{"compound": "gaseous GeCl3(OSiMe3)", "system": "name: trichloro(trimethylsiloxy)germane", "method": "PBE0-D3(BJ)//ωB97X-D3(BJ)", "remark": "not checked against measurements", "vertical ionisation energy (VIE) [eV]": 10.15, "ionization energy (adiabatic) [eV]": 9.31, "EA_v [eV]": 0.28, "electron affinity E(optimized neutral) − E(optimized anion) [eV]": 1.69, "VDE of the anion [eV]": 3.43}
{"compound": "baddeleyite-type hafnium dioxide", "system": "Cu incorporated on the Hf sublattice (CuHf), charge +1, spin 1, about C1 symmetry, nucleus: Cu with 4 O at 1.80 to 1.84 Å, part of the defect, 1.84 Å from the atom with the most spin", "method": "PBEsol on HSE06 geometries", "remark": "a lower, rearranged state exists; the ground state is unsure", "atomic spin population (Voronoi partitioning) [electrons]": 0.049}
{"compound": "the gas-phase protolysis CoCp(CO)2 + CH3OH → Co(CH3O)(CO)2 + CpH", "method": "PBE0-D3(BJ)//ωB97X-D3(BJ)", "remark": "the same calculation in ωB97M-V missed its lab check on activation energies", "activation enthalpy at 298 K relative to the separated reactants on the singlet surface [kJ/mol]": 142.1}
{"compound": "clean Si(001)-2×1", "system": "band of the wag of BH2 bonded to two Ge (one mode per cell) at the reacting site after the step BH3(g) → BH2* + H* (at the two atoms of one dimer (bare Ge and bare Ge)), 2.4 nm² cell", "method": "r2SCAN+rVV10", "remark": "the product may have lower forms", "harmonic wavenumber [cm⁻¹]": 760, "harmonic band position after H → D exchange [cm⁻¹]": 608}
{"compound": "In-Ga-Zn oxide (amorphous, 1:1:2 metal atomic ratio)", "system": "O atom (bonded to 1 In, 1 Ga and 1 Zn; 3.14 Å from the defect) at interstitial H (charge -1; as a hydroxyl; nearest metals Zn at 2.3 Å, In at 2.5 Å, In at 2.8 Å, Zn at 2.8 Å and Ga at 3.1 Å)", "method": "r2SCAN", "remark": "such values missed their lab check; a learned potential made the glass; it may ionize in a larger cell; metals trap two of the electrons, and in HSE06 such forms are almost never as stable as charge +1; includes a lasting rearrangement of the glass", "C_Q (e²qQ/h) of ¹⁷O [MHz]": 5.13, "asymmetry η_Q of the quadrupole coupling tensor": 0.39}
{"compound": "(0001) face of beta-Si3N4 carrying 6.0 OH and 6.0 NH groups per square nanometer", "system": "etch step (*N)SiF3 + HF(g) + H2O(g) → *NH + H2O(g) + SiF4(g) (HF breaking the last Si-N back bond, with H2O as the proton's relay; once the site has reacted with 2 HF), cell area 1.50 nm²", "method": "transition-state theory on r2SCAN+rVV10", "remark": "this method missed its lab check on barriers; the surface is metastable, as it has a lower form", "log10 of the rate constant in s⁻¹ for reaction from the adsorbed state at 25 °C": -6.9, "log10 of the rate constant in s⁻¹ for reaction from the adsorbed state at 250 °C": 1.0, "log10 of the rate constant in s⁻¹ for reaction from the adsorbed state at 600 °C": 5.2}
{"compound": "TaCl2 + H channel of gas-phase TaHCl2 dissociation", "method": "CCSD(T)//ωB97X-D3(BJ)", "remark": "not checked against measurements; a ground state's spin is unsure", "BDE at 0 K [eV]": 3.05}
{"compound": "HfO2:C (6.25 cat%) in the monoclinic P21/c phase", "system": "unstressed, disorder represented by a single Hf30C2O64 quasirandom cell", "method": "HSE06 on r2SCAN+rVV10 geometries", "remark": "not checked against measurements", "calculated bandgap energy (counting any defect levels) [eV]": 5.8}
{"compound": "alpha-germanium monoselenide", "system": "F interstitial defect (F_{i})", "method": "DD-RSH-CAM", "remark": "this charge state isn't settled", "shortest F–Ge bond length, q = +1 [Å]": 1.72, "shortest F–Ge bond length, q = -1 [Å]": 1.77}
{"compound": "Hf0.5Zr0.5O2:Ge (6.25 cat%) in the monoclinic P21/c phase", "system": "ε_xx = ε_yy = +2% referred to the polar phase's (111) plane, this phase's own lowest-energy orientation, one SQS realization, Hf15Zr15Ge2O64", "method": "r2SCAN+rVV10", "remark": "not checked against measurements", "calculated bandgap energy (counting any defect levels) [eV]": 4.1}
{"compound": "NH3* + Cl* → NH2* + HCl* on the N-terminated ε-TaN(10-11) surface", "method": "optB88-vdW//rev-vdW-DF2", "remark": "the same calculation in rev-vdW-DF2 missed its lab check; freeing the products takes more than this barrier; only an estimate, as no saddle converged; a reactant or product has no intact minimum", "activation energy relative to the separately adsorbed reactants [eV]": 2.00}
{"compound": "SiO2 on Si0.75Ge0.25(001) strained to Si", "system": "Si dangling bond (backed by two Si and one Ge, a centre of the Pb family) near the interface, 0.9 Å into the Si0.75Ge0.25 from interface 1, total charge 0, reaction: Si-H + HCl → Si-Cl + H2", "method": "r2SCAN + transition-state theory with a kT/h prefactor", "remark": "one path at one site in one model; not checked against measurements", "lg(k_f/s⁻¹), ZPE-corrected, at 125 °C": 2.8, "lg(k_f/s⁻¹), ZPE-corrected, at 400 °C": 7.2, "common logarithm of the zero-point-corrected back-reaction rate in s⁻¹ at 125 °C": -8.6, "common logarithm of the zero-point-corrected back-reaction rate in s⁻¹ at 400 °C": 0.4}